Q: What does r²SCAN+U give for W$_2$O$_5$ (tungsten oxide) (Pba2)?
A: The mean atomic volume is 12.4 Å³ per atom.

Q: What does r²SCAN give for Y$_2$CS (R$\bar{3}$m)?
A: The mean atomic volume is 19.1 Å³ per atom.